reaction AlH3(N(CH3)3)* → AlH2(N(CH3)3)* + H* on Al-terminated RuAl(100) precovered with 22.3 Ru per nm², surface cell area 1.07 nm² by rev-vdW-DF2 (remark: the layer is metastable) -> Al-H distance in the transition state (breaking bond) 2.81 Å, magnitude of the transition state's imaginary frequency (rigid slab) 368 cm-1, net Bader charge on the adsorbate in the transition state 0.90 e, zero-point correction to the forward barrier -0.04 eV
surface decomposition of AlH3* to AlH2* + H* on the Al termination of Al3Ta(110) by rev-vdW-DF2 -> Al-H distance in the transition state (breaking bond) 2.68 Å, magnitude of the transition state's imaginary frequency (rigid slab) 376 cm-1, net Bader charge on the adsorbate in the transition state -1.04 e, zero-point correction to the forward barrier -0.08 eV